First-principles data

- gaseous WBr6, name: tungsten hexabromide: CCSD(T)//ωB97X-D3(BJ) (remark: not checked against measurements) vertical IP 9.78 eV, adiabatic ionisation potential (AIP) for forming the rearranged cation 8.83 eV, EA_v 4.01 eV, electron affinity (adiabatic) 4.25 eV, anion VDE 4.20 eV
- amorphous multicomponent oxide with In, Ga and Zn cations in a mole ratio of 3:2:1, O atom (bonded to 2 In and 1 Ga; to 3 In and 1 Ga without the defect; 3.40 Å from the defect) at an O vacancy with one H 6.8 Å away (charge +1; as H on metal; the missing O was bonded to 2 In, 1 Ga and 1 Zn; the metals nearest to the vacant site are Zn at 1.9 Å, In at 1.9 Å, Ga at 2.3 Å, In at 2.5 Å and In at 3.4 Å): r2SCAN (remark: not checked against measurements; a learned potential made the glass; includes a lasting rearrangement of the glass; without the cell's charged background, about 0.2 eV higher per unit of positive charge; with the core hole its sign may differ) O 1s binding energy shift in the initial-state approximation, relative to the O mean in the pristine film 0.03 eV, initial-state chemical shift of the O 1s XPS binding energy from the same atom's defect-free value -0.01 eV
- ZB GaAs, pair made of a boron dopant on a gallium site and hydrogen at an interstitial site, charge -1, C3v symmetry, local vibrational mode: the highest of 4, mainly a stretch of B-H: r2SCAN ω_harm 2454 cm⁻¹, harmonic vibrational frequency (64-site supercell, single k-point) 2449 cm⁻¹, harmonic frequency with the defect's H replaced by D 1803 cm⁻¹, harmonic vibrational frequency with the defect's ¹¹B replaced by ¹⁰B 2463 cm⁻¹
- α-cristobalite SiO2(101) with 4.9 single silanols per nm², reaction O-SiMe2(OMe)* + H2O → O-SiMe2(OH)* + MeOH (co-reactant's ligand exchange; following O-H* + SiMe2(OMe)2 → O-SiMe2(OMe)* + MeOH; the grafted Si is bonded to one O of the surface), 1.63 nm² cell: r2SCAN+rVV10 saddle-point distance R(Si···O) of the bond formed in the reaction 1.84 Å, H-O distance at the transition state (a bond that the reaction forms, shorter of two) 1.34 Å, H-O distance at the transition state (a bond that the reaction forms, longer of two) 1.46 Å, interatomic O-H distance at the TS for the shorter of two bonds that break 1.04 Å, transition-state O-H bond length, longer of the two bonds broken 1.11 Å, TS bond length of the scissile Si-O bond 1.96 Å
- Ge(111):H (1 H per top Ge), etch step (*Ge)GeH2(OH) + H2O(g) → *GeH + GeH2(OH)2(g) (H2O breaking the last Ge-Ge back bond), 1.25 nm² cell: r2SCAN+rVV10 change Δp in the outward component of the cell's electric dipole moment from the starting surface to the activated complex 0.38 e Å, TS Hirshfeld charge (reacting O atom) -0.15 e, TS Hirshfeld charge (reacting H atom) 0.11 e, change in perpendicular dipole moment per cell from the starting surface to the end of the step (positive towards the vacuum, any evolved gas removed) 0.14 e Å
- wurtzite AlN, pair made of a scandium dopant on an aluminum site and a nitrogen vacancy, charge -1, spin 1, about Cs symmetry, nucleus: N with 4 Al at 1.90 to 1.93 Å, 2.95 Å from the atom with the most spin: r2SCAN on HSE06 geometries CQ(¹⁴N) 0.36 MHz, spin density integrated over the atom's Voronoi cell 0.060 electrons
- Sn-substituted Si3Ge (P-4m2, 1.04% of Si atoms replaced, dopant density 3.8×10²⁰ cm⁻³), ordered alloy, periodic array of neutral dopants, site beside 2 Si and 2 Ge, at the undoped r2SCAN lattice, site symmetry mm2, no spin-orbit coupling: TASK on r2SCAN geometries (remark: not checked against measurements; another form is close in energy, and other methods may prefer it) impurity potential seen by electrons 0.21 eV from EC at a crystal momentum transfer of 0.57 Å⁻¹ (rms matrix element × V_cell) 28 eV Å³
- indium gallium oxide (amorphous, 1 In per 5 Ga), Ga atom (bonded to 4 O at 1.84 to 1.91 Å) (the higher in coupling of 2 such), defect-free, quenched sample 8: r2SCAN with semicore states (remark: such values missed their lab check; a learned potential made the glass) ⁷¹Ga quadrupolar coupling constant C_Q 18.5 MHz
- SiH2Cl2 on bare Si(111)-(2×2) featuring adatoms and rest atoms, coverage 0.65 per nm², reacted: split into SiH2Cl (on Si) and Cl (on Si), 1 Si-Cl bond opened: ωB97M-V//r2SCAN+rVV10 (remark: the same calculation in r2SCAN+rVV10 missed its lab check; other products may be lower) energy change on reactive adsorption of the gas-phase molecule (negative if exothermic) -2.32 eV
- atomic F adsorbate on the Ru(10-10) slab, the most weakly bound atom of an adsorbed layer of 10.1 F atoms/nm² (7 per cell), with the others left on the surface, most stable site: rev-vdW-DF2 signed vertical distance of F above the clean slab's top atoms 1.29 Å, minimum F–Ru interatomic distance 2.11 Å, distance from F to its nearest F neighbor in the adlayer 2.73 Å, Bader charge on F -0.58 e
- Ti3SiC2 (P63/mmc), manganese diffusion via vacancies, on Si's site, paired with a vacancy of Si: RPBE on r2SCAN geometries (remark: not checked against measurements) Eb(solute–vacancy), with Eb > 0 for attraction -0.02 eV
- clean (111) surface of iridium, C atom (bonded to 3 H and N; one of 6 alike) of intact adsorbed ZrCp(NMe2)3, coverage 0.98 per nm²: r2SCAN ΔSCF on r2SCAN+rVV10 geometries (remark: not checked against measurements; at best metastable, as a reacted form is lower) C 1s XPS chemical shift vs. C bonded to 3 H and N in gas-phase CpZr[N(CH3)2]3 (adsorbate-free surface work function added) 0.02 eV